rupture of the silicon–oxygen bond of the low-k organosilicate model compound Si(CH<sub>3</sub>)<sub>3</sub>-OSiH<sub>3</sub> by the combined action of H<sub>3</sub>PO<sub>4</sub> and H<sub>3</sub>O⁺ in an aqueous medium, 3 further explicit waters, etchant at 1 mol/L, its parts already together, direct path with no adduct by r2SCAN-D4/SMD//B3LYP-D4 (remark: this method missed its lab check) => relative free energy of the TS (Si-O formation, Si-O cleavage and 2 H transfers, separated reactants = 0, 25 °C) 101.0 kJ mol⁻¹, G<sub>rel</sub> of the product complex (25 °C, reference: infinitely separated reactants) 25.8 kJ mol⁻¹
hydrolysis of the W–O bond in the WO<sub>3</sub> cluster model WO<sub>2</sub>(OH)-OWO<sub>2</sub>OH by H2O in aqueous solution, 2 further explicit waters, in pure water, hydrolysis by ωB97M-V/C-PCM//B3LYP-D4 (remark: this method missed its lab check; in ωB97M-V/SMD it lies below a neighboring minimum, so is no barrier from that side; includes the metal's uptake of water; the metal may hold too few waters; forms with a further bridge, which can be much lower, were left out) => G(TS) − ΣG(isolated reactants) for W–O bond cleavage at 25 °C -38.5 kJ mol⁻¹
aqueous H<sub>2</sub>O<sub>2</sub> oxidation, with HCl participating, of the Ge–Si bond in a cluster mimicking SiGe (GeH<sub>2</sub>(SiH<sub>3</sub>)-SiH<sub>3</sub>), 3 further explicit waters, etchant at 1 mol/L, its parts already together, one-step oxidation by r2SCAN-D4/SMD//B3LYP-D4 (remark: this method missed its lab check) => free-energy barrier relative to infinitely separated reactants, Ge-O forms, Si-O forms, Ge-Si breaks, O-O breaks, 2 H transfers, 25 °C 99.5 kJ mol⁻¹
hydrolysis of the Ta–O bond in the Ta<sub>2</sub>O<sub>5</sub> cluster model TaO(OH)<sub>2</sub>-OTaO(OH)<sub>2</sub> by H2O in aqueous solution, 1 further explicit water, in pure water, hydrolysis by PBE0-D3(BJ)/SMD//B3LYP-D4 (remark: this method missed its lab check; in ωB97M-V/SMD it lies below a neighboring minimum, so is no barrier from that side; includes the metal's uptake of water; the metal may hold too few waters; forms with a further bridge, which can be much lower, were left out) => G(TS) − ΣG(isolated reactants) for Ta–O bond cleavage at 25 °C 15.0 kJ mol⁻¹
aqueous oxidation of the Si-Ge bond of SiH2-Ge on an edge of a ten-atom cage cut from silicon and capped with H, as on a (100) face, with Si elsewhere (a cluster model of SiGe) by peracetic acid, 3 further explicit waters, etchant at 1 mol/L, one-step oxidation by LC-ωPBE-D3(BJ)/SMD//B3LYP-D4 (remark: this method missed its lab check; a structure keeps a stray imaginary mode) => Gibbs energy of the transition state relative to the separated reactants (Ge-O forms, Si-O forms, Si-Ge breaks, O-O breaks and H transfer, 25 °C) 137.6 kJ/mol
aqueous cleavage of the Sn-O bond of Sn(CH3)2(OH)-OSn(OH)2CH3 (a cluster model of a tin-oxo resist) by acid hydrolysis with H3O⁺, 3 further explicit waters, etchant at 1 mol/L, hydrolysis by ωB97M-V/C-PCM//B3LYP-D4 (remark: this method missed its lab check; no saddle was found, so a constrained structure stands in for it; includes the metal's uptake of water; the metal may hold too few waters; forms with a further bridge, which can be much lower, were left out) => G(TS) − ΣG(isolated reactants) for Sn–O bond cleavage at 25 °C -1.5 kJ mol⁻¹
the aqueous oxidation of the Si-Si bond of Si(SiH3)(OH)2-SiH3 (a cluster model of silicon) by H2SO5, 3 further explicit waters, etchant at 1 mol/L, its parts already together, one-step oxidation by ωB97M-V/C-PCM//B3LYP-D4 (remark: this method missed its lab check) => transition-state Gibbs free energy relative to separated reactants, formation of 2 Si-O bonds with Si-Si and O-O cleavage and 2 H transfers at 25 °C 97.1 kJ mol⁻¹
breaking of the Ti-O bond of TiF<sub>3</sub>-OSi(OH)<sub>3</sub> by water in aqueous solution (a model cluster for titanium silicate), 3 further explicit waters, in pure water, hydrolysis by ωB97M-V/C-PCM//B3LYP-D4 (remark: this method missed its lab check; no saddle was found, so a constrained structure stands in for it; includes the metal's uptake of water; the metal may hold too few waters; forms with a further bridge, which can be much lower, were left out) => G(TS) − ΣG(isolated reactants) for Ti–O bond cleavage at 25 °C -6.1 kJ mol⁻¹
hydrolytic cleavage of the molybdenum–oxygen bond of the MoO<sub>3</sub> model compound MoO<sub>2</sub>(OH)-OMoO<sub>2</sub>OH by H<sub>3</sub>O⁺ in aqueous acid, 1 further explicit water, etchant at 1 mol/L, hydrolysis by PBE0-D3(BJ)/SMD//B3LYP-D4 (remark: this method missed its lab check; in ωB97M-V/SMD it lies below a neighboring minimum, so is no barrier from that side; includes the metal's uptake of water; the metal may hold too few waters; with so few waters the separated reactants lie too high, so the etchant seems too reactive; forms with a further bridge, which can be much lower, were left out) => TS ΔG relative to infinitely separated reactants, Mo-O cleavage and H transfer, 25 °C 56.1 kJ mol⁻¹
aqueous cleavage of the Al-O bond of [Al(OH)3-OSi(OH)3]⁻ (a cluster model of a silicate of Al) by water, 3 further explicit waters, in pure water, hydrolysis by r2SCAN-D4/SMD//B3LYP-D4 (remark: this method missed its lab check; includes the metal's uptake of water; the metal may hold too few waters; forms with a further bridge, which can be much lower, were left out) => G(TS) − ΣG(isolated reactants) for Al–O bond cleavage at 25 °C 46.5 kJ mol⁻¹
aqueous oxidation of the Si-H bond of an edge SiH-H group on an H-capped ten-atom silicon cage modelling the Si(100) face, by H<sub>2</sub>O<sub>2</sub> with HCl, 3 further explicit waters, etchant at 1 mol/L, its parts already together, one-step oxidation by ωB97M-V/C-PCM//B3LYP-D4 (remark: this method missed its lab check; probably too high, as this functional overestimates saddles with a long O-O bond) => Gibbs energy barrier ΔG‡ from separated reactants, new Si-O and H-O bonds, cleaved Si-H and O-O bonds and H transfer, 25 °C 141.9 kJ mol⁻¹